LiS2O2Cl [Imm2] was studied in r²SCAN+D3(BJ), where its hole effective mass mh* harmonically averaged over directions equals 1.487 mₑ. WMo [Cmmm] (biaxially strained by -1.5% in the (001) plane) was studied in revTPSS, where its theoretical band gap equals 0.00 eV. HfPdS4 [P2/m] was studied in rev-vdW-DF2, where its volume per atom equals 20.1 Å^3/atom. LaLuAl2O6 [R32] was studied in LAK, where its formation energy per atom equals -3.59 eV/atom. In3P2As [P6_3mc] was studied in LDA, where its Hill-averaged shear modulus GH equals 31.42 GPa, its E_Hill equals 81.51 GPa, its energy relative to the P3m1 ordering with 33% unlike pairs equals 0.043 meV atom⁻¹, its Poisson's ratio (Voigt–Reuss–Hill average) equals 0.297 and its hardness (Vickers, empirical estimate) equals 4.745 GPa. Within PBE, ScCuF4 [R-3m] is found to have a crystal density of 4.172 g/cc, a mean nearest-neighbour (NN) spacing of 2.146 angstrom, a cell parameter a of 3.733 angstrom, a lattice parameter c of 18.26 angstrom and an average distance from the Cu site to its 8 nearest neighbors of 2.428 angstrom. WTeO6 [P4/mmm] was studied in HSE06@PBE, where its theoretical direct gap Eg,dir equals 2.921 eV. Al2InGaO6 [R3] was studied in BLYP+D3, where its effective mass of electrons equals 0.28 mₑ. wurtzite CdSe [P6_3mc] (+2% uniaxial deformation along [0001]) was studied in PET-OMat-S (machine-learned potential) (remark: without LO-TO splitting), where its top zone-centre optical mode equals 169 cm^-1. Within PBEsol, Ga5AlP3As3 [Pmm2] (-1% uniaxial strain along [001]) is found to have a volume per atom of 21.3 Å^3/atom. ScGe2SbTe5 [P3m1] was studied in LDA (remark: doubtful: it includes the strain energy of another functional's geometry), where its formation energy per atom equals -0.39 eV/atom. Within PBEsol, Sr2RuSnO6 [I4/m] (+1.5% uniaxial deformation along [110]) is found to have a lattice parameter c of 8.085 angstrom, a crystal density of 6.388 g/cc, a mean nearest-neighbour (NN) spacing of 2.109 angstrom, a minimum first-shell coordination distance d_min of Sn of 2.045 angstrom, a longest Sn bond length in the first coordination shell of 2.076 angstrom and a strain averaged over the two transverse directions of -0.373 %. PtNi [P-3m1] was studied in EAM (force field), where its volume per atom equals 12.9 Å^3/atom. Within r2SCAN, ZrTi3NbN5 [I4mm] (biaxially strained by +1.5% in the (001) plane) is found to have a volume per atom of 10.6 Å^3/atom. Within PBE, BaSrCr2O6 [Fm-3m] (at the lattice parameters of BaSrMo2O6) is found to have a density of electronic states g(E) within roughly 0.2 eV on either side of the Fermi level of 0.780 states/eV per atom, a spin polarization near EF of 100 % and a largest local spin magnetic moment μ_spin of 1.915 μB. Ga [Cmce] (+0.5% biaxial strain in the (100) plane) was studied in LAK, where its density of electronic states g(E) within roughly 0.2 eV on either side of the Fermi level equals 0.168 states/eV per atom and its mean magnitude of the group velocity on the Fermi surface equals 8.436 10⁵ m/s. Sb2TiAlO6 [Pmm2] (under 7.5 GPa pressure) was studied in PBE, where its volume per atom equals 11.5 Å^3/atom. Within PBEsol, PdNiP [P-62m] is found to have a density of electronic states g(E) within roughly 0.2 eV on either side of the Fermi level of 0.628 states/eV per atom. Within LDA, Nb4CN3 [Cm] is found to have a density of electronic states g(E) within roughly 0.4 eV on either side of the Fermi level of 0.340 states/eV per atom and an energy relative to the Cmm2 ordering of -1.009 meV atom⁻¹. BaSrHf2O6 [P4/mmm] was studied in PBE, where its theoretical direct gap Eg,dir equals 3.872 eV. Ta2VMn [P2/m] was studied in MACE-MPA-0 (machine-learned potential), where its formation energy per atom equals 0.04 eV/atom. A sheet of SnPtTe4 was studied in PBE, where its ionization potential (IP) equals 4.85 eV. Within PBEsol, Au2CuInSn4 [Pmn2_1] is found to have a density of electronic states g(E) within roughly 0.4 eV on either side of the Fermi level of 0.392 states/eV per atom. In2Ga2AlP5 [F222] was studied in PBEsol (remark: doubtful: it relaxed to a cell whose proportions differ from the given one's by over 8%), where its energy relative to the Imm2 ordering equals -2.520 meV atom⁻¹. Within PBE, Li2VNbO6 [P4/m] (at the lattice parameters of Li2TaNbO6) (remark: doubtful) is found to have a hole effective mass mh* harmonically averaged over directions of 1.850 mₑ. ZnS [P6_3/mmc] was studied in r2SCAN, where its crystal density equals 4.929 g/cc, its mean nearest-neighbour (NN) spacing equals 2.541 angstrom, its cell parameter a equals 3.592 angstrom, its lattice parameter c equals 5.876 angstrom and its shortest distance between zinc and a neighbouring atom equals 2.541 angstrom. Measurements on ZnS (phase not stated) find a density of 4.04 g/cm³. Within rev-vdW-DF2, CdPbO2 [P4mm] (at 4.5 GPa) is found to have an effective mass of electrons of 0.59 mₑ. Within PBE, HfCoSi4 [Amm2] (under 4 GPa pressure) is found to have a density of electronic states g(E) within roughly 0.2 eV on either side of the Fermi level of 0.510 states/eV per atom. Within GFN1-xTB (tight binding), alpha-Ti [P63/mmc] (+1.5% uniaxial strain along [1-100], other dimensions held) (remark: without LO-TO splitting) is found to have a top zone-centre optical mode of 302 cm^-1. Within PBE+D3(BJ), TiMo2ReS8 [Imm2] (+1% uniaxial deformation along [100]) is found to have a cell parameter a of 3.187 angstrom, a b lattice parameter of 23.81 angstrom, a lattice parameter c of 5.495 angstrom, a crystal density of 5.436 g/cc, a mean nearest-neighbour (NN) spacing of 2.390 angstrom and a minimum first-shell coordination distance d_min of Ti of 2.389 angstrom. GaBN2 [Pmm2] was studied in PET-MAD-S 1.6 (machine-learned potential) (remark: doubtful: it includes the strain energy of another functional's geometry), where its formation energy per atom equals -0.56 eV/atom. WTiO4 [Pmn21] (+2% biaxial strain in the (001) plane, other dimensions held) was studied in PBEsol, where its density of electronic states g(E) within roughly 0.4 eV on either side of the Fermi level equals 0.449 states/eV per atom, its strain energy per atom equals 12.91 meV atom⁻¹ and its average of the two in-plane principal stresses (tension taken as positive) equals 9.752 GPa.